Simulation summary

Compound  Space group  System  Method  Result
BiAsSb6Se12  Pm  -  PET-OMAD-S+D3(BJ) (machine-learned potential)  average volume per atom 24.6 Å^3/atom
monoclinic aluminum orthoniobate  -  +3.6% [001]/[010] shear strain  DFT-PBEsol  E_strained − E_unstrained 3.289 meV per atom; shear component of the stress tensor 2.505 GPa
GeSi4C5  R3m  -  PET-OMAD-S+D3(BJ) (machine-learned potential)  average volume per atom 10.5 Å^3/atom
PtPd2Ni  #25  -  PET-OMat-S (machine-learned potential)  K_0 185 GPa
In2Ga2P3Sb  Amm2  -2.4% uniaxial strain along [100]  DFT (r2SCAN)  E_strained − E_unstrained 4.615 meV per atom; tension-positive uniaxial stress -2.493 GPa
Li2TaNbS6  #148  -1% strain applied along the [0001] axis  DFT-PBEsol  unit-cell parameter a 6.239 Å; length of lattice vector c 16.36 Å; calculated density 4.338 g cm⁻³; mean nearest-neighbour (NN) spacing 2.427 Å; minimum first-shell coordination distance d_min of Li 2.476 Å; longest Li–neighbour distance in the first coordination sphere 2.641 Å
HfZrO4  Pc  at 16 GPa  GLLB-SC  hole conductivity effective mass (directional harmonic mean) 1.533 m_e
PbS2O5  P21/c  -  DFT-PBE  E_form -1.09 eV/atom
Sc2AlGaO6  #146  -  MACE-MPA-0 (machine-learned potential)  lowest zone-centre optic mode frequency (negative when imaginary) 166.4 cm-1
ScInN2  #129  -  PET-OMAD-S (machine-learned potential)  E_form -0.94 eV/atom
BiSbSe3  #160  -  DFT (r2SCAN)  E_form 0.10 eV/atom
ScVPSb  #186  at p = 5 GPa  SCAN  calculated band gap 0.00 eV